Relaxed structures from a DFT study of a vacancy of Ge next to a vacancy of O in GeO2 (P3121)

They can include metastable forms, forms that only their symmetry keeps from distorting, and reference structures, such as a clean host or a free molecule. Many lattices were held, and may come from another functional. Learned potentials proposed many of the starting structures, and made any amorphous part.

A supercell with the defect (41 Ge and 83 O atoms, charge -2), relaxed in r2SCAN:
124
Lattice="-2.4936 4.3191 -11.3491 12.4682 -4.3191 0 -9.9746 -8.6383 0" pbc="T T T"
Ge -1.11 -1.887 -11.262
Ge 3.846 -1.928 -11.322
O -4.351 -4.75 -11.008
O -8.978 -4.331 -11.042
Ge 1.614 -6.427 -10.931
O 3.177 -0.381 -10.868
O 8.149 -0.389 -10.876
O -6.724 -0.311 -10.923
O 0.794 -4.831 -10.776
O -1.629 -0.313 -10.722
O -3.937 -7.362 -10.05
O -3.928 1.228 -10.146
O 3.72 -3.011 -9.953
O -6.208 -2.882 -9.987
O -1.267 -3.017 -9.934
O 1.269 1.564 -9.949
Ge -5.187 -4.225 -9.557
Ge -0.235 -4.358 -9.458
Ge 4.733 -4.385 -9.491
Ge 7.096 -0.012 -9.521
Ge 2.173 0.149 -9.525
Ge -2.534 0.446 -9.421
O 1.665 -7.109 -9.325
O 3.713 -5.721 -9.157
O 6.132 -1.376 -9.002
O 1.136 -1.17 -8.959
O -1.29 -5.656 -8.939
O -6.185 -5.483 -8.884
O -1.542 1.768 -8.836
O -3.933 -3.666 -8.473
O -3.201 -0.719 -8.323
O -1.94 -8.228 -8.108
Ge 3.158 -7.118 -8.12
O 5.8 -3.996 -8.139
O 0.695 -3.859 -8.053
O 3.23 0.463 -8.147
O -9.66 -4.581 -7.859
Ge -6.123 -6.649 -7.584
Ge -10.696 -5.952 -7.589
Ge 6.396 -2.438 -7.62
Ge 1.337 -2.294 -7.622
Ge -1.29 -6.704 -7.542
Ge -3.637 -2.223 -7.531
O -7.537 -3.016 -7.393
O 3.004 -2.562 -7.154
O 8.078 -2.544 -7.118
O -4.485 -6.962 -7.05
O 0.21 -7.191 -6.842
O 0.443 1.574 -6.843
O -2.167 -2.707 -6.714
O 2.712 -6.255 -6.594
O -4.992 -1.875 -6.504
O 0.593 -9.994 -6.288
O -2.098 -5.904 -6.206
O 5.544 -1.814 -6.214
O 0.498 -1.677 -6.209
Ge 5.786 -6.558 -6.094
O -6.93 -6.061 -6.142
Ge 8.955 -1.779 -5.792
Ge 1.261 -6.434 -5.675
Ge 3.866 -1.984 -5.745
Ge -8.564 -6.333 -5.574
Ge -3.714 -6.236 -5.646
Ge -1.108 -1.928 -5.568
O 5.297 -4.96 -5.484
O -1.801 -8.94 -5.251
O -4.413 -4.699 -5.22
O 3.252 -0.427 -5.232
O 0.783 -4.824 -5.14
O -1.68 -0.335 -5.126
O 3.312 -9.096 -5.037
O 5.858 -7.446 -4.538
O 3.678 -3.025 -4.345
O 8.915 -2.786 -4.345
O -8.686 -7.372 -4.166
O 1.241 -7.426 -4.21
O -3.789 -7.289 -4.249
O -1.131 -2.961 -4.16
Ge 4.669 -4.423 -3.948
Ge -5.484 -4.29 -3.881
Ge -2.736 -8.617 -3.802
Ge 2.327 -0.08 -3.777
Ge 2.313 -8.701 -3.662
Ge -0.155 -4.347 -3.74
Ge 9.833 -4.148 -3.739
O -1.247 -5.632 -3.262
O 8.684 -5.418 -3.344
O 1.274 -1.379 -3.269
O 6.21 -1.307 -3.334
O -6.343 -5.672 -3.247
O 3.597 -5.617 -3.242
O 1.446 -10.09 -3.056
O 5.847 -4.002 -2.709
O -4.459 -3.73 -2.564
O -6.567 -8.321 -2.469
O -1.681 -8.248 -2.44
O 3.269 -8.229 -2.28
O 0.84 -3.981 -2.344
O 10.831 -3.946 -2.304
Ge 6.34 -2.463 -2.01
Ge -3.748 -2.239 -2.012
Ge -1.09 -6.698 -1.877
Ge -6.125 -6.748 -1.844
Ge 3.847 -6.648 -1.843
Ge 1.418 -2.397 -1.834
Ge 1.556 -11.111 -1.616
O -4.407 -6.844 -1.472
O 8.032 -2.685 -1.539
O -2.107 -2.587 -1.504
O 5.523 -6.86 -1.405
O 0.56 -6.87 -1.322
O 3.051 -2.558 -1.29
O 3.063 -11.534 -0.834
O 7.966 -5.928 -0.551
O 5.585 -1.888 -0.56
O -1.925 -6.019 -0.493
O -6.961 -5.949 -0.542
O 0.423 -1.75 -0.541
O 0.491 -10.383 -0.421
O 3.045 -5.997 -0.428
Ge -1.209 -10.632 -0.101
Ge -3.619 -6.19 -0.06
Ge -1.258 -1.943 -0.117
Ge 3.896 -1.615 0.001
